Compound, Space group, System, Theory, r2SCAN-calculated energy of nondissociative adsorption of H2O [eV]
Ge2Mo (102), Pnma, -, r²SCAN, -0.37
Tm5IrSb2, Pbam, (100) surface, r²SCAN, -0.99
C2Nb5 (001), C2/c, -, r²SCAN, -1.03
PtGaSn, P4/nmm, (101) surface, r²SCAN, -0.47
Hf4ZrN5, I4/m, (001) surface, r²SCAN, -0.78
Rh4SbSn (102), Pmc21, -, r²SCAN, -0.55
Bi3Nd4Te (001), I4/mmm, -, r²SCAN, -0.81
stannite-type Cu2HgSiTe4 (102), -, -, r²SCAN, -0.75
Au6Sr2Zn3 (11-26), R-3c, -, r²SCAN, -0.79
NiSn, P63/mmc, (10-10) surface, r²SCAN, -0.26
Co8GaHf3 (0001), R3m, -, r²SCAN, -0.77
BBaGa2Ru2 (001), P4/mmm, -, r²SCAN, -0.72